Calculated properties

| compound | symmetry | system | method | remark | result |
|---|---|---|---|---|---|
| GaN (wurtzite), Zn content 8.33% and Zr content 8.33% of cation sites | - | (0001)-oriented film at +2% biaxial strain, single Ga₄₀Zn₄Zr₄N₄₈ special quasirandom structure, monodomain | r²SCAN+rVV10 | this method missed its lab check | d33,f along the film normal 5.01 pm/V |
| In-Ga-O in the amorphous phase (In:Ga at. ratio 3:1) | - | O atom (of a hydroxyl; neighbours In at 2.23 Å (which has 6 O), In at 2.24 Å (5 O), In at 2.35 Å (6 O); H at 1.027 Å; 1.03 Å from the defect) at interstitial H (charge -1; as a hydroxyl; nearest metals In at 2.3 Å, In at 2.4 Å, In at 2.7 Å, In at 2.9 Å and In at 2.9 Å) | r²SCAN ΔSCF | a learned potential made the glass; metals trap two of the electrons, and in HSE06 such forms are almost never as stable as charge +1; without the cell's charged background, about 0.2 eV higher per unit of positive charge | EB(O 1s) − ⟨EB(O 1s, defect-free film)⟩ 0.65 eV |
| Bi on Ti's site in amorphous TiN | - | mean over sites | RPBE on r²SCAN geometries | not checked against measurements; a learned potential made the glass | substitution energy relative to bulk Bi and bulk Ti 5.47 eV |
| reaction Ti(N(CH3)2)3(Cp)* → Ti(N(CH3)2)2(Cp)* + N(CH3)2* on Si/Ti-terminated C54-TiSi2(131) (axes a < b < c) | - | - | RPBE//rev-vdW-DF2 | an adsorbate's ring lies on the surface, and has nearly left its metal; the reactant is unbound in this method, so this means little | reaction barrier measured from the adsorbed reactant 0.86 eV |
| Ru | #194 | pair of substitutional copper (replacing ruthenium) and interstitial carbon atoms, 96-atom host supercell | r²SCAN | - | Cu–C interatomic distance (most energetically favourable geometry identified) 1.96 Å |
| In-Ga-O in the amorphous phase (In:Ga at. ratio 1:5) | - | 14 non-hydroxyl O atoms (those within 4 Å of the defect) at interstitial H (charge -1; as a hydroxyl; nearest metals Ga at 2.6 Å, Ga at 2.6 Å, Ga at 2.7 Å, Ga at 2.8 Å and Ga at 3.0 Å) | r²SCAN | not checked against measurements; a learned potential made the glass; metals trap two of the electrons, and in HSE06 such forms are almost never as stable as charge +1; includes a lasting rearrangement of the glass; without the cell's charged background, about 0.2 eV higher per unit of positive charge | initial-state contribution to the mean oxygen 1s binding-energy shift from the same atoms in the absence of the defect -0.03 eV |
| HfZrO4 | Pc | vacancy of O next to interstitial H, on the O site with 1 Hf + 2 Zr neighbours at a mean 2.11 Å, net spin 1 μB at charge -2 and 0 μB at charge -3 | DD-r²SCAN | such values missed their lab check | vertical excitation energy from the defect level to the CBM, initial charge state -3 1.52 eV |
| amorphous SiO₂ surface carrying 4.1 × 10¹⁴ OH/cm² | - | band of the Si-O stretch of O bonded to Hf and Si (mixed with the symmetric Hf-O stretch of O bonded to Hf and Si; motion of the slab's own bonds; the higher in wavenumber of 2 such; one mode per cell) at the reacting site after the step (O)2HfCl2* + H2O → (O)2HfCl(OH)* + HCl (earlier: HfCl4 binds at O-H and loses Cl as HCl, then the grafted group loses Cl as HCl to another O-H), simulation cell of 1.5 nm² | PBEsol | not checked against measurements; one small patch, and a learned potential made the glass; the product may have lower forms | integrated IR absorption intensity per cell, polarised along the surface normal 310 km/mol |
| aqueous cleavage of the Si-P bond of Si(OH)3-PH2 (a cluster model of phosphorus-doped silicon) by HF | - | associative pathway, 3 additional explicit waters, etchant concentration 1 mol/L | DLPNO-CCSD(T)/CBS//B3LYP-D4 plus ωB97M-V/SMD solvation | this method missed its lab check | ΔG(separated reactants → reactant complex) at 25 °C 23.3 kJ mol⁻¹; ΔG_TS1 vs. isolated reactants (Si–F bond making plus 2 H transfers, T = 25 °C) 71.1 kJ mol⁻¹; ΔGIM relative to the sum of the isolated reactants (adduct intermediate, T = 25 °C) 43.5 kJ mol⁻¹; G_rel of transition state 2 (H transfer and Si–P bond rupture, 25 °C, zero at the isolated reactants) 59.4 kJ mol⁻¹; ΔGPC relative to isolated reactants (T = 25 °C) -93.9 kJ mol⁻¹ |
| bilayer of GaSe-type Ga2SeTe (Se-Ga-Ga-Te from the bottom) on SnSe2 in AbC CbbC stacking | - | registry given bottom first, anions in caps, strained to a shared lattice constant a | rev-vdW-DF2 | not checked against measurements; rough, as the gap is nearly or fully closed; sensitive to the choice of valence shells | energy relative to AbC AccA stacking 82.13 meV per unit cell; interlayer distance between facing atomic planes 3.816 Å |
| CH₃NCH₂* → CH₃NCH* + H* on θ-CuAl₂(101) (Al/Cu-terminated) | - | - | rev-vdW-DF2 | not checked against measurements | reaction energy with each species adsorbed separately 0.31 eV |
| hydroxylated monoclinic HfO2(-111), with 2.3 terminal OH and 2.3 bridging OH per nm² | - | surface O atom (bonded to Hf, and to C of the adsorbate; 0.6 Å above the adsorbate-free surface's top heavy atom) beside intact adsorbed Cr(CO)6, coverage 0.76 per nm² | r²SCAN ΔSCF on r²SCAN+rVV10 geometries | its lab check passed, but had no case like this; a bond of the surface opens | O 1s initial-state shift vs. the substrate line 0.81 eV |